Computed values

## Tl3AsO4 (P63)
DFT-r2SCAN results
density: 7.26 g/cm3
energy above the lowest-energy combination of other phases: -91 meV atom⁻¹
cohesion energy: 3.75 eV atom⁻¹

## lanthanum vanadium oxide La11V4O26 (P1, No. 1)
r²SCAN+U results
density: 5.43 g/cm3
energy above the lowest-energy combination of other phases: -11 meV atom⁻¹

## intermetallic CaMn3Al9 (C2/m, No. 12)
DFT-r2SCAN results
density: 3.57 g/cm3
energy above the lowest-energy combination of other phases: 3 meV atom⁻¹
cohesion energy: 3.66 eV atom⁻¹
D(EF): 0.39 per eV per atom

## zirconium zinc nitride Zr3ZnN (Cmcm, No. 63)
DFT-r2SCAN results
density: 6.86 g/cm3
energy above the lowest-energy combination of other phases: -55 meV atom⁻¹
cohesion energy: 5.67 eV atom⁻¹
D(EF): 0.68 per eV per atom

## indium lead antimonide InPb2Sb (I-42d, No. 122)
r²SCAN+rVV10 results
density: 7.04 g/cm3
energy above the lowest-energy combination of other phases: 227 meV atom⁻¹
cohesion energy: 2.79 eV atom⁻¹
D(EF): 0.14 per eV per atom

## intermetallic La2MgCo2 (P4/mbm, No. 127)
DFT-r2SCAN results
density: 5.82 g/cm3
energy above the lowest-energy combination of other phases: 129 meV atom⁻¹
cohesion energy: 3.76 eV atom⁻¹
D(EF): 0.59 per eV per atom

## Sr3CaMn3TiO12 (Pma2, No. 28)
DFT-HSE06 results
density: 5.38 g/cm3
energy above the lowest-energy combination of other phases: 42 meV atom⁻¹

## ZnCN2 (I-42d, No. 122)
DFT-r2SCAN results
density: 3.35 g/cm3
energy above the lowest-energy combination of other phases: -131 meV atom⁻¹
cohesion energy: 4.81 eV atom⁻¹

## rubidium palladium selenide RbPd4Se2 (Cmmm, No. 65)
DFT-r2SCAN results
density: 7.40 g/cm3
energy above the lowest-energy combination of other phases: 39 meV atom⁻¹
D(EF): 0.72 per eV per atom

## vanadium gallium carbide V8GaC4 (P-3m1, No. 164)
DFT-r2SCAN results
density: 6.05 g/cm3
energy above the lowest-energy combination of other phases: 43 meV atom⁻¹
cohesion energy: 5.97 eV atom⁻¹
D(EF): 0.39 per eV per atom

## afwillite (Ca3Si2O6(OH)2·2H2O)
r²SCAN+rVV10 results
density: 2.70 g/cm3
energy above the lowest-energy combination of other phases: -6 meV atom⁻¹
cohesion energy: 5.19 eV atom⁻¹
expt.: density 2.63 g/cm³ (afwillite)

## lithium tin selenide LiSn4Se5 (I4/m, No. 87)
DFT-r2SCAN results
density: 5.72 g/cm3
energy above the lowest-energy combination of other phases: 41 meV atom⁻¹
cohesion energy: 3.29 eV atom⁻¹
D(EF): 0.32 per eV per atom